Calculated properties

- hydroxylated (101) face of α-cristobalite SiO2 with 4.9 OH nm⁻² present as single silanols, band of the Si-O stretch of O bonded to Hf and Si (mixed with the C-C stretch of CH3 bonded to C; one mode per cell) at the reacting site after the step O-H* + Hf(NEt2)4 → O-Hf(NEt2)3* + HNEt2, supercell cross-section 1.6 nm²: rev-vdW-DF2 (remark: not checked against measurements; the product may have lower forms) per-cell infrared absorption intensity for light polarized normal to the surface 3.3 km/mol